{"formula": "type-A NiSi2 contact on Si(111), NiSi2(111)∥Si(111), with Sn dopant atoms on interfacial Si sites", "case": "1.95×10¹⁴ per cm²", "xc": "DFT-r2SCAN", "remark": "an idealized interface; this method failed its lab check", "energy relative to the main interface site (in place of Si, in the interior of Si) [eV]": 0.17, "energy relative to the main interface site (in place of Si, in the sixth atomic layer of Si) [eV]": 0.17, "energy relative to the main interface site (in place of Si, in the third atomic layer of Si) [eV]": 0.16, "energy relative to the main interface site (in place of Si, in the second atomic layer of Si) [eV]": 0.15, "energy relative to the main interface site (in place of Si, in the first atomic layer of Si) [eV]": 0.18, "energy relative to the main interface site (in place of Si, in the first atomic layer of NiSi2) [eV]": 0.00}
{"formula": "sulfur replacing germanium at the interface between NiGe(010) and Ge(001)", "case": "1.55×10¹⁴ per cm²", "xc": "DFT-HSE06", "remark": "an idealized interface; the same calculation in r2SCAN failed its lab check", "energy relative to the main interface site (in place of Ge, in the interior of Ge) [eV]": 1.97, "energy relative to the main interface site (in place of Ge, in the third atomic layer of Ge) [eV]": 1.09, "energy relative to the main interface site (in place of Ge, in the first atomic layer of NiGe) [eV]": 0.00, "energy relative to the main interface site (in place of Ge, in the interior of NiGe) [eV]": 0.88}
{"formula": "Mo in place of Ti at the interface of C49-TiSi2(010) on Si0.5Ge0.5(001)", "case": "1.62×10¹⁴ per cm²", "xc": "DFT-r2SCAN", "remark": "an idealized interface; this method failed its lab check", "energy relative to the main interface site (in place of Ti, in the second atomic layer of C49-TiSi2) [eV]": 0.00, "energy relative to the main interface site (in place of Ti, in the interior of C49-TiSi2) [eV]": 0.81}
{"formula": "boron replacing silicon at the interface between PdSi(001) and Si(111)", "case": "1.3×10¹⁴ per cm²", "xc": "DFT-HSE06", "remark": "an idealized interface; the same calculation in r2SCAN failed its lab check", "energy relative to the main interface site (in place of Si, in the interior of Si) [eV]": 0.65, "energy relative to the main interface site (in place of Si, in the third atomic layer of Si) [eV]": 0.22, "energy relative to the main interface site (in place of Si, in the second atomic layer of Si) [eV]": 0.00, "energy relative to the main interface site (in place of Si, in the first atomic layer of Si) [eV]": -0.02, "energy relative to the main interface site (in place of Si, in the interior of PdSi) [eV]": 1.21}
{"formula": "C-for-Si substitution at the TiSi2(111)/Si(001) interface, TiSi2 in the C54 phase", "case": "1.12×10¹⁴ per cm²", "xc": "DFT-r2SCAN", "remark": "another sort of site lies lower; a lone dopant may differ; an idealized interface; this method failed its lab check", "energy relative to the main interface site (in place of Si, in the interior of Si) [eV]": 1.28, "energy relative to the main interface site (in place of Si, in the seventh atomic layer of Si) [eV]": 1.18, "energy relative to the main interface site (in place of Si, in the third atomic layer of Si) [eV]": 0.94, "energy relative to the main interface site (in place of Si, in the second atomic layer of Si) [eV]": 0.45, "energy relative to the main interface site (in place of Si, in the first atomic layer of Si) [eV]": 0.00, "energy relative to the main interface site (as an interstitial, in the interface) [eV]": 0.14}
{"formula": "Zn in place of Al or In at the interface of In0.5Al0.5As on InP(001)", "case": "1.43×10¹⁴ per cm²", "xc": "DFT-r2SCAN", "energy relative to the main interface site (in place of Al, in the interior of In0.5Al0.5As) [eV]": 0.01}
{"formula": "P in place of Si at the interface of NiSi(212) on Si(001)", "case": "1.69×10¹⁴ per cm²", "xc": "DFT-HSE06", "remark": "a nearly equal site gives another shift; the contact is strongly strained; an idealized interface; the same calculation in r2SCAN failed its lab check", "energy relative to the main interface site (in place of Si, in the interior of Si) [eV]": 0.83, "energy relative to the main interface site (in place of Si, in the third atomic layer of Si) [eV]": 0.12, "energy relative to the main interface site (in place of Si, in the first atomic layer of Si) [eV]": 0.00, "energy relative to the main interface site (in place of Si, in the interior of NiSi) [eV]": 0.65}
{"formula": "aluminum replacing silicon at the interface between TiSi(101) and Si(001)", "case": "1.69×10¹⁴ per cm²", "xc": "DFT-r2SCAN", "remark": "an idealized interface; this method failed its lab check", "energy relative to the main interface site (in place of Si, in the interior of Si) [eV]": 1.24, "energy relative to the main interface site (in place of Si, in the seventh atomic layer of Si) [eV]": 1.18, "energy relative to the main interface site (in place of Si, in the third atomic layer of Si) [eV]": 0.85, "energy relative to the main interface site (in place of Si, in the first atomic layer of Si) [eV]": 0.00, "energy relative to the main interface site (in place of Si, in the first atomic layer of TiSi) [eV]": 0.17, "energy relative to the main interface site (in place of Si, in the interior of TiSi) [eV]": 0.98}
{"formula": "As_Ge or As_Si at the interface between Si and the Si0.75Ge0.25(001) substrate", "case": "1.66×10¹⁴ per cm²", "xc": "DFT-r2SCAN", "remark": "the alloy is an ordered stand-in", "energy relative to the main interface site (in place of Si, in the interior of Si0.75Ge0.25) [eV]": 0.07, "energy relative to the main interface site (in place of Ge, in the interior of Si0.75Ge0.25) [eV]": 0.01, "energy relative to the main interface site (in place of Ge, in the sixth atomic layer of Si0.75Ge0.25) [eV]": 0.01, "energy relative to the main interface site (in place of Ge, in the third atomic layer of Si0.75Ge0.25) [eV]": 0.02, "energy relative to the main interface site (in place of Ge, in the second atomic layer of Si0.75Ge0.25) [eV]": 0.02, "energy relative to the main interface site (in place of Si, in the first atomic layer of Si0.75Ge0.25) [eV]": 0.05}
{"formula": "Si0.5Ge0.5/Si(001) heterojunction with Cl incorporated interstitially at the interface", "case": "1.69×10¹⁴ per cm²", "xc": "DFT-HSE06", "remark": "the alloy is an ordered stand-in", "energy relative to the main interface site (as an interstitial, in the interior of Si) [eV]": 0.09, "energy relative to the main interface site (as an interstitial, in the interface) [eV]": 0.00, "energy relative to the main interface site (as an interstitial, in the interior of Si0.5Ge0.5) [eV]": 0.02}
{"formula": "substitutional Fe impurity (Al or Ga site) at the AlAs/GaAs(001) interface", "case": "1.56×10¹⁴ per cm²", "xc": "DFT-r2SCAN", "energy relative to the main interface site (in place of Ga, in the interior of GaAs) [eV]": -0.01, "energy relative to the main interface site (in place of Ga, in the eighth atomic layer of GaAs) [eV]": -0.01, "energy relative to the main interface site (in place of Ga, in the fourth atomic layer of GaAs) [eV]": 0.00, "energy relative to the main interface site (in place of Ga, in the second atomic layer of GaAs) [eV]": 0.00, "energy relative to the main interface site (in place of Al, in the first atomic layer of AlAs) [eV]": 0.01, "energy relative to the main interface site (in place of Al, in the interior of AlAs) [eV]": 0.04}
{"formula": "gallium replacing silicon at the interface between NiSi(101) and Si(111)", "case": "1.95×10¹⁴ per cm²", "xc": "DFT-HSE06", "remark": "an idealized interface; the same calculation in r2SCAN failed its lab check", "energy relative to the main interface site (in place of Si, in the interior of Si) [eV]": 1.22, "energy relative to the main interface site (in place of Si, in the third atomic layer of Si) [eV]": 0.93, "energy relative to the main interface site (in place of Si, in the first atomic layer of NiSi) [eV]": 0.00, "energy relative to the main interface site (in place of Si, in the interior of NiSi) [eV]": 0.39}